DFT results

crystal	symmetry	case	method	remark	result
Ag3Zn	Pm-3m	-	rev-vdW-DF2	-	density of states within about 0.2 eV of the Fermi energy 0.270 states/eV per atom; mean magnitude of the group velocity on the Fermi surface 12.54 10⁵ m/s
Ga2PAs	Pmn21	on the lattice of In2PAs	r2SCAN	-	bulk modulus 21 GPa
Sn3S5Se	P3m1	at 1.5 GPa	PBE+D3(BJ)	-	cell length a 3.677 Å; length of lattice vector c 16.93 Å; density 4.988 g/cm3; average distance from each atom to its closest neighbor 2.592 Å; shortest Sn–neighbor distance in the first coordination shell 2.579 Å; longest Sn bond length in the first coordination shell 2.677 Å
CsPbSnI5	Fmmm, orthorhombic	-	PBE	-	E_form -0.95 eV/atom
HfZrTiSiO8	P2	-1% biaxial strain in the (100) plane	LDA	-	theoretical band-gap energy 2.65 eV
Ga3AlN2P2	P3m1, trigonal	-	PBEsol	-	lowest zone-center optical phonon frequency (negative if imaginary) 64.40 cm^-1
Mn6IrPt	P-6m2	+1.5% biaxial strain in the (0001) plane	vdW-DF-C09	doubtful: it includes the strain energy of another functional's geometry	E_strain 22.58 meV per atom
ordered Al0.75In0.25P	P-43m, cubic	+0.5% uniaxial strain along [001]	PBEsol	-	theoretical smallest direct gap 1.618 eV